Calculated properties

Compound; Symmetry; Functional; r2SCAN electronic dielectric constant; lab value
rhombohedral In2TeSe; #160; DFT (r2SCAN); 8.19; -
CaSO4; P6222; DFT (r2SCAN); 2.35; CaSO4 (anhydrite, Cmcm): electronic permittivity = 2.5 (polycrystal, optical frequencies)